monoclinic HfO2 (P21/c), Si on Hf's site next to W on Hf's site, net spin 2 μB at charge 0 and 1 μB at charge -1, in a metastable form at charge -1 by HSE06 (remark: such values missed their lab check) → relaxation energy in charge state 0, from the equilibrium geometry of charge state -1 1.08 eV, Huang–Rhys factor S for relaxation in charge state 0 from the geometry of charge state -1 39, effective mode energy in charge state 0, one-dimensional 0/-1 configuration coordinate 22 meV, relaxation energy in charge state -1, from the equilibrium geometry of charge state 0 0.82 eV, Huang–Rhys factor S for relaxation in charge state -1 from the geometry of charge state 0 30, effective mode energy in charge state -1, one-dimensional 0/-1 configuration coordinate 20 meV